First-principles data

With PBE0, we obtain for irarsite (IrAsS) (P2_13) a calculated band gap of 3.37 eV.